crystal  method  result
MgF₂(110)/YCuS₂(100) heterostructure, fit 2  r2SCAN+rVV10 with HSE06 band edges  band offset VBM(MgF₂) − VBM(YCuS₂) -5.38 eV; band offset CBM(MgF₂) − CBM(YCuS₂) 1.60 eV
MgF₂(100)/cubic LaAlO₃(110) heterostructure, fit 2  r2SCAN+rVV10 with HSE06 band edges  band offset VBM(MgF₂) − VBM(LaAlO₃) -3.23 eV; band offset CBM(MgF₂) − CBM(LaAlO₃) 1.53 eV